Calculated properties

| crystal | space group | system | method | remark | result |
|---|---|---|---|---|---|
| tetragonal Fe2BaAs2 | - | under uniaxial strain of +3% in the [110] direction | DFT (r2SCAN) | doubtful | near-Fermi-level density of states (DOS, window half-width ≈ 0.2 eV) 0.581 states/eV per atom |
| AgGeAs | P4_2/mmc, #131 | - | DFT-PBEsol | doubtful | near-Fermi-level density of states (DOS, window half-width ≈ 0.2 eV) 0.251 states/eV per atom |
| BiSn3Ni3 | Cm, #8 | - | DFT (r2SCAN) | - | near-Fermi-level density of states (DOS, window half-width ≈ 0.2 eV) 0.452 states/eV per atom |
| VReS2Se2 | P-6m2, #187 | - | DFT-PBEsol | - | near-Fermi-level density of states (DOS, window half-width ≈ 0.2 eV) 0.706 states/eV per atom |
| TaO2 | I4_1/amd, #141 | constrained to the TiO2 lattice | DFT (r2SCAN) | - | near-Fermi-level density of states (DOS, window half-width ≈ 0.2 eV) 0.197 states/eV per atom |
| L11 PtPd | - | - | DFT-PBEsol | - | near-Fermi-level density of states (DOS, window half-width ≈ 0.2 eV) 1.841 states/eV per atom; Fermi-surface average of vF 3.521 10⁵ m/s; unscreened plasma energy averaged over polarisation directions 7.680 eV; ab-plane unscreened plasma frequency 7.868 eV; ħω_p,c 7.287 eV; ⟨ρλ⟩ (orientational average) 4.214 10⁻¹⁶ Ω m² |
| NbTa2Si6 | C222, #21 | - | SCAN | - | near-Fermi-level density of states (DOS, window half-width ≈ 0.2 eV) 0.352 states/eV per atom |
| AlLa3 | Pm-3m, #221 | - | DFT (r2SCAN) | - | near-Fermi-level density of states (DOS, window half-width ≈ 0.2 eV) 1.317 states/eV per atom; Fermi-surface average of vF 3.174 10⁵ m/s; shear modulus (VRH average) 20.40 GPa; E_Hill 52.07 GPa; elastic modulus C11 59.21 GPa; elastic modulus C12 28.54 GPa |
| Pd4GeSn | P-6m2 | - | DFT-PBE | - | near-Fermi-level density of states (DOS, window half-width ≈ 0.2 eV) 0.465 states/eV per atom |
| TiS2 | P-3m1, #164 | under uniaxial strain of +2.4% in the [1-100] direction | PBE+D3(BJ) | doubtful | near-Fermi-level density of states (DOS, window half-width ≈ 0.2 eV) 0.164 states/eV per atom |
| α-Al | - | - | DFT (r2SCAN) | - | near-Fermi-level density of states (DOS, window half-width ≈ 0.2 eV) 0.348 states/eV per atom; Fermi-surface average of vF 15.40 10⁵ m/s |
| ordered Ta1.5Nb1.5C2 | P3m1, #156 | constrained to the Hf3Nb3C4 lattice | DFT (r2SCAN) | doubtful: the average over energy may be far from the value at the Fermi level itself, and can even change the other way | near-Fermi-level density of states (DOS, window half-width ≈ 0.2 eV) 0.613 states/eV per atom |